DFT results

## bare (110) face of tungsten, reaction [C4H9S]* + HfI4 → I* + [C4H9S]HfI3 at a full inhibitor layer of butanethiol (bound by BuSH → C4H9S* + ½ H2; 6.1 per nm²), 1.48 nm² cell
rev-vdW-DF2//r²SCAN+rVV10 results
remark: not checked against measurements; an inhibitor lifts off the surface, over an unknown barrier; from a constrained structure, not a true saddle
transition-state energy referenced to the reactants at infinite separation: 3.66 eV
reaction barrier from the adsorbed state: 4.06 eV

## Ru(0001), with a quarter layer of O in hcp hollows (2×2), reaction Ru(EtCp)2 → C14H17Ru* + H* (by C-H scission, with the H going to the surface's O; Ru(EtCp)2 = bis(ethylcyclopentadienyl)ruthenium) at a full inhibitor layer of butanethiol (bound by BuSH → C4H9S* + ½ H2; 5.7 per nm²), less one molecule per cell,, 1.76 nm² cell
rev-vdW-DF2//r²SCAN+rVV10 results
remark: not checked against measurements; from a constrained structure, not a true saddle; the inhibitors move aside, over an unknown barrier; the reference layer relaxed to a lower form
transition-state energy referenced to the reactants at infinite separation: 3.26 eV
reaction barrier from the adsorbed state: 3.82 eV
transition-state destabilization by the inhibitor (positive if raised), inhibited minus uninhibited surface at their respective best sites: 3.83 eV

## a-HfO2 slab with 6.7 surface OH per nm², reaction HfCl4 → HfCl3* + Cl* at a full inhibitor layer of dichlorodimethylsilane (bound by SiMe2Cl2 + H* → SiC2H6Cl* + HCl; 3.3 per nm²), 1.19 nm² cell
ωB97M-V//r²SCAN+rVV10 results
remark: not checked against measurements; an unconfirmed saddle; one patch of a glass that a learned potential made
transition-state energy referenced to the reactants at infinite separation: 0.84 eV
reaction barrier from the adsorbed state: 1.66 eV
transition-state destabilization by the inhibitor (positive if raised), inhibited minus uninhibited surface at their respective best sites: 3.39 eV

## bare TiN(100) surface, reaction Co(CO)3(NO) → Co(CO)2(NO)* + CO*, 1.16 nm² cell
RPBE//r²SCAN+rVV10 results
remark: r2SCAN+rVV10 missed its lab check on barriers; from a constrained structure, not a true saddle; its electronic state is in doubt
transition-state energy referenced to the reactants at infinite separation: 0.31 eV

## SiOCH model surface of methylated a-SiO2 (2.8 Si-CH3/nm², 1.4 OH/nm²), reaction O-H* + Mn(iPr-amd)2 → O-Mn(iPr-amd)* + HiPr-amd (Mn(iPr-amd)2 = bis(N,N'-diisopropylacetamidinato)manganese) at a full inhibitor layer of (dimethylamino)trimethylsilane (bound by SiMe3(NMe2) + H* → SiC3H9* + C2H7N; 0.7 per nm²), 1.45 nm² cell
HSE06-D3(BJ)//r²SCAN+rVV10 results
remark: not checked against measurements; from a constrained structure, not a true saddle; one patch of a glass that a learned potential made; the slab may have a lower form
transition-state energy referenced to the reactants at infinite separation: -0.82 eV
reaction barrier from the adsorbed state: 0.29 eV

## bare (111) face of copper, reaction [C4H10O3Si]* + Ru(tmm)(CO)3 → [C4H10O3Si]Ru(tmm)(CO)2* + CO (Ru(tmm)(CO)3 = tricarbonyl(trimethylenemethane)ruthenium) at a full inhibitor layer of butyltrihydroxysilane (bound by Si(nBu)(OH)3 → SiC4H11O3* + ½ H2; 5.4 per nm²), less one molecule per cell,, 1.48 nm² cell
optB88-vdW//r²SCAN+rVV10 results
remark: not checked against measurements; a lower path may exist; from a constrained structure, not a true saddle; the reference layer relaxed to a lower form
transition-state energy referenced to the reactants at infinite separation: 3.34 eV
reaction barrier from the adsorbed state: 3.87 eV